DFT results

According to DFT (PBEsol), LuScCu2O2Te2 (P4mm) (remark: without LO-TO splitting) has a highest-frequency Γ mode without LO–TO splitting of 515 1/cm.

According to GFN1-xTB (tight binding), PdAg7 (Fm-3m) has a bulk modulus B of 117 GPa.

According to PET-OMAD-S+D3(BJ) (machine-learned potential), Mo2S2SeTe (Cm) (+1% biaxial strain in the (100) plane) has a lowest optical-branch frequency at the BZ center (negative for an imaginary mode) of 115.8 1/cm.

According to PBEsol+SOC, CoTe5 (P2/m) has a D(E) averaged from about 0.2 eV below to about 0.2 eV above EF of 0.594 states/eV per atom.

According to DFT-LDA, PdAg5 (Cmmm) (+2.4% biaxial strain in the (100) plane) has a calculated electronic band gap of 0.00 eV.

At the DFT (PBEsol) level, MgCu2GeSe3Te (Cm) (on the lattice of MgCu2SiSe3Te) (remark: without LO-TO splitting) shows a highest-frequency Γ mode without LO–TO splitting of 291 1/cm.

At the HSE06 hybrid DFT level, SnBi2Te4 (R-3m) shows a calculated Eg (direct) of 0.876 eV.

According to r2SCAN meta-GGA, Zr2CrFe3 (R-3m) (remark: not the ground state; doubtful) has a magnetization M of 0.62 μ_B/atom.